DFT results

* monoclinic Ga6PS4Sb [C2/m]: PET-MAD-S 1.6 (machine-learned potential) softest optical mode frequency at q = 0 (negative if unstable) -37.28 1/cm
* rhombohedral Al4Cu3Ni [R3]: PET-OMat-S (machine-learned potential) softest optical mode frequency at q = 0 (negative if unstable) 99.74 1/cm
* fluorite-type Al2Cu [Fm-3m], +1.5% biaxial strain in the (001) plane: PET-OMat-S (machine-learned potential) softest optical mode frequency at q = 0 (negative if unstable) 247.3 1/cm
* W3Mo5 [C2]: EAM (force field) softest optical mode frequency at q = 0 (negative if unstable) 101.4 1/cm
* hexagonal GeO4Sn [P63mc], on the lattice of GeTiO4: r2SCAN meta-GGA softest optical mode frequency at q = 0 (negative if unstable) -218.2 1/cm, orientationally averaged electronic relative permittivity ε_r,∞ 2.208, orientationally averaged refractive index in the long-wavelength limit 1.486, n_e − n_o 0.000
* alpha-cristobalite O2Si [P41212], +2.25% shear strain between [110] and [001]: GGA-PBE softest optical mode frequency at q = 0 (negative if unstable) 68.40 1/cm
* hcp Ge [P63/mmc]: GGA-PBEsol softest optical mode frequency at q = 0 (negative if unstable) 18.35 1/cm
* α-Li3Sb: GGA-PBE softest optical mode frequency at q = 0 (negative if unstable) 54.63 1/cm, orientationally averaged electronic relative permittivity ε_r,∞ 8.266, orientationally averaged refractive index in the long-wavelength limit 2.875